First-principles data

ordered CaHf0.5Zr0.5Sb0.5P1.5 (Pm) | r2SCAN meta-GGA | volume 23 Å³ per atom
C2SiTi (R3m) | DFT (PBEsol) | volume 12 Å³ per atom
Co3TaTi4 (P4/mmm), +1.6% strain applied along the [110] axis | EAM (force field) (remark: doubtful) | volume 15 Å³ per atom
Ce3SSe2Te3Tl3 (Cm) | HSE06 hybrid DFT | volume 34 Å³ per atom
YAgCuIn (Imm2) | SOGGA | volume 19 Å³ per atom
MoNbW4 (P3m1) | rMS-RPBEl | volume 16 Å³ per atom
In6Ti (Fm-3m) | HSE06 hybrid DFT | volume 24 Å³ per atom
AsBrCl2 (P1) | PET-OMat-S+D3(BJ) (machine-learned potential) | volume 31 Å³ per atom
ordered Si0.5Ge0.1Sn0.4 (I-4m2), pressurized to 8 GPa | r2SCAN meta-GGA | volume 24 Å³ per atom
Ag2LaZn3 (P6/mmm) | DFT-LDA | volume 18 Å³ per atom
CIn2Mg6 (P4/mmm) | r2SCAN meta-GGA | volume 20 Å³ per atom
Ag2AuBaPt (I4mm) | rVV10 | volume 24 Å³ per atom